Task: estimate the GGA-PBE result for KYF4 (R-3m).
Answer: elastic constant C33 68.69 GPa, elastic constant C44 25.38 GPa, Poisson's ratio (Hill average) 0.271, longitudinal speed of sound in a polycrystal 4.953 km/s, transverse speed of sound in a polycrystal 2.776 km/s and elastic Debye temperature 361.5 K

Q: What does r²SCAN give for trigonal Hf₅TiN₆ (P3̄m1, trigonal)?
A: The elastic constant C33 is 458.0 GPa, the elastic constant C44 is 206.7 GPa and the Poisson's ratio (Hill average) is 0.244.

Q: What does GGA-PBEsol give for SnGeSTe (R3m)?
A: The elastic constant C33 is 54.71 GPa, the elastic constant C44 is 40.15 GPa, the Poisson's ratio (Hill average) is 0.233, the longitudinal speed of sound in a polycrystal is 3.816 km/s, the transverse speed of sound in a polycrystal is 2.252 km/s and the elastic Debye temperature is 254.3 K.

Q: What does GGA-PBEsol give for trigonal Ta₂N (P3̄1m, trigonal)?
A: The elastic constant C33 is 500.2 GPa, the elastic constant C44 is 175.0 GPa, the Poisson's ratio (Hill average) is 0.280, the longitudinal speed of sound in a polycrystal is 5.686 km/s, the transverse speed of sound in a polycrystal is 3.144 km/s and the elastic Debye temperature is 442.5 K.
In the lab, Ta2N (phase not stated) shows a Debye temperature of 231 K.

Task: estimate the GGA-PBE result for RbKSn2O3 (R-3m).
Answer: elastic constant C33 42.44 GPa, elastic constant C44 9.30 GPa, highest zone-centre vibration of the computed cell 644.0 cm⁻¹, Poisson's ratio (Hill average) 0.223, longitudinal speed of sound in a polycrystal 3.490 km/s and transverse speed of sound in a polycrystal 2.084 km/s

Q: What does GGA-PBEsol give for rhombohedral InCu₃O₂ (R3̄m, rhombohedral)?
A: The elastic constant C33 is 87.89 GPa and the elastic constant C44 is 4.44 GPa.

Task: estimate the LDA result for TaNbN2 (P-6m2).
Answer: elastic constant C33 862.9 GPa, elastic constant C44 254.9 GPa, Poisson's ratio (Hill average) 0.224, longitudinal speed of sound in a polycrystal 7.647 km/s, transverse speed of sound in a polycrystal 4.561 km/s and elastic Debye temperature 686.3 K

Task: estimate the GGA-PBEsol result for tetragonal ordered CdS₀.₄Se₀.₄Te₀.₂ (I4̄m2, tetragonal).
Answer: elastic constant C33 62.75 GPa, elastic constant C44 21.94 GPa, Poisson's ratio (Hill average) 0.365, longitudinal speed of sound in a polycrystal 3.684 km/s, transverse speed of sound in a polycrystal 1.698 km/s and elastic Debye temperature 187.6 K

Q: What does PBE+D3(BJ) give for SbTaS2Se2 (P-6m2)?
A: The elastic constant C33 is 48.21 GPa and the elastic constant C44 is 5.27 GPa.

Task: estimate the GGA-PBE result for rhombohedral ordered Ge₁.₅Sn₀.₅SiN₄ (R3̄m, rhombohedral).
Answer: elastic constant C33 493.8 GPa, elastic constant C44 154.6 GPa, highest zone-centre vibration of the computed cell 813.9 cm⁻¹, energy of mixing from Ge3Si3N8 and Ge3Sn3N8 in the R-3m structure 84.32 meV/atom, Poisson's ratio (Hill average) 0.202 and Vickers hardness (empirical estimate) 25.35 GPa

Q: What does GGA-PBEsol give for trigonal HfZr₂CN₂ (P3̄m1, trigonal)?
A: The elastic constant C33 is 446.4 GPa, the elastic constant C44 is 197.1 GPa, the Poisson's ratio (Hill average) is 0.225, the longitudinal speed of sound in a polycrystal is 7.288 km/s, the transverse speed of sound in a polycrystal is 4.340 km/s and the elastic Debye temperature is 624.9 K.

Q: What does GGA-PBEsol give for VWGe2Si2 (P4/mmm)?
A: The elastic constant C33 is 417.5 GPa, the elastic constant C44 is 189.8 GPa, the Poisson's ratio (Hill average) is 0.180, the longitudinal speed of sound in a polycrystal is 6.719 km/s, the transverse speed of sound in a polycrystal is 4.198 km/s and the elastic Debye temperature is 573.8 K.